Calculated properties

Q: What does DD-r2SCANH give for zinc-blende BP (space group F-43m)?
A: The calculated energy gap is 1.99 eV.
Experimentally, BP (F-43m) has a band gap of 2.0 eV (298 K).

Task: estimate the HSE06 result for orthorhombic Gd3MnO7 (space group Cmcm).
Answer: calculated energy gap 0.00 eV

Task: estimate the r²SCAN result for rhombohedral Mg3Si9B36C (space group R3m).
Answer: calculated energy gap 1.22 eV

Q: What does r2SCANh give for orthorhombic KCu2TaSe4 (space group Ama2)?
A: The calculated energy gap is 2.52 eV.

Q: What does r²SCAN give for MnPt2Se6 (space group P-31m)?
A: The calculated energy gap is 0.40 eV.

Q: What does r²SCAN give for Sr2OTe (space group P4/nmm)?
A: The calculated energy gap is 2.40 eV.

Task: estimate the G0W0 with spin-orbit coupling result for triclinic Zr3SnO8 (space group P1).
Answer: calculated energy gap 5.50 eV

Q: What does r²SCAN give for orthorhombic AgGa3As2Se2 (space group Fmm2)?
A: The calculated energy gap is 0.32 eV.